When monoclinic SrCaHfBiO6 (#8) is calculated with LDA (remark: doubtful: it includes the strain energy of another functional's geometry), the E_mix (ref. Ca2HfBiO6 and Sr2HfBiO6, both C2/m) is 3.487 meV/atom.